A C atom (in C9H16HfN2; bonded to H, 2 C and Hf; one of 5 alike) of the adsorbed product of the step O-Hf(C5H5)(NMe2)2* + H → O-Hf(C5H5)(NMe2)(NMeCH2)* + H2 (earlier: HfCp(NMe2)3 binds at O-H and loses NMe2 as HNMe2) on α-cristobalite SiO2(101) surface with 4.9 single silanol groups per nm² (at a coverage of 0.61/nm²) was studied in r2SCAN ΔSCF on r2SCAN+rVV10 geometries (remark: its lab check passed, but had no case like this; the product may have lower forms), where its C 1s binding energy (referenced to the vacuum level of the adsorbate-free surface, calibrated to one measured line) equals 290.15 eV.